Computed values

gas-phase dissociative electron attachment e⁻ + SiCl3(NHtBu) → SiCl2(NHtBu) + Cl⁻; B2GP-PLYP-D3(BJ)//ωB97X-D3(BJ) (remark: not checked against measurements); thermochemical threshold energy at 0 K 1.18 eV
α-AlF3(01-12) with a single AlF3 ad-unit, reaction Al* + 3 F* + 3 H(Me2amd)(g) → Al(Me2amd)3(g) + 3 HF(g) (Me2amd = N,N'-dimethylacetamidinate) at the added Al atom (originally bonded to 5 F), 1.92 nm² cell; RPBE//r²SCAN+rVV10 (remark: r2SCAN+rVV10 missed its lab check on which materials etch); overall reaction energy per atom removed 3.37 eV
1H-AlCaSi [P-6m2, hexagonal], r2SCAN structure; LAK; ballistic conductance per area (across the (0001) plane) 0.289 ×10¹⁵ S/m²; ballistic conductance per area (across the (10-10) plane) 0.417 ×10¹⁵ S/m²; ballistic conductance per area (across the (11-20) plane) 0.413 ×10¹⁵ S/m²; ballistic conductance per area (across the (10-11) plane) 0.387 ×10¹⁵ S/m²
CoSi2, close-packed A-step edge (square microfacet) on the (111) face, fluorite structure, unreconstructed, terrace ending in a whole Si-Co-Si layer, one layer high, from the vicinal (112) surface with terraces 8.7 Å wide, lowest-energy edge termination in PBEsol at midway chemical potentials, whose least coordinated atom is Si with 5 neighbours, with 1 more Si atom per period than the crystal and its terraces would have; r²SCAN+rVV10 on rescaled PBEsol geometries (remark: this method missed its lab check); step formation energy per period (chemical potentials midway between the pure elements' limits) 852 meV; step formation energy per length (chemical potentials midway between the pure elements' limits) 227.1 meV/Å; step formation energy per period (Co-rich, at pure Co's chemical potential) 1177 meV; step formation energy per period (Si-rich, at pure Si's chemical potential) 528 meV